Computed values

β-(AlₓGa₁₋ₓ)₂O₃ (x = 0.375)/β-(AlₓGa₁₋ₓ)₂O₃ (x = 0.75) interface (substrate: β-Al₀.₇₅Ga₁.₂₅O₃(001))
functional: a dielectric-dependent hybrid + spin-orbit coupling
conduction band offset Ec(β-Al₁.₅Ga₀.₅O₃) − Ec(β-Al₀.₇₅Ga₁.₂₅O₃): 0.669 eV
calculated Eg(β-Al₀.₇₅Ga₁.₂₅O₃): 5.937 eV
calculated Eg(β-Al₁.₅Ga₀.₅O₃): 6.831 eV

hexagonal WC(10-10)/hexagonal CdSe(11-20) Schottky contact
functional: r2SCAN+rVV10 with HSE06 band edges
remark: this method failed a lab check: a barrier's change between two metals on one substrate
n-type SBH: 0.04 eV
p-type SBH: 1.41 eV

P21/c Ba3As14(001) on Pnma GeS(100)
functional: r2SCAN+rVV10 with HSE06 band edges
valence band offset Ev(Ba₃As₁₄) − Ev(GeS): -1.14 eV
conduction band offset Ec(Ba₃As₁₄) − Ec(GeS): -1.07 eV

Zr(0001) on Sr-ended SrHfO3(101) (orthorhombic perovskite structure)
functional: r2SCAN+rVV10 with HSE06 band edges
n-type SBH: 1.32 eV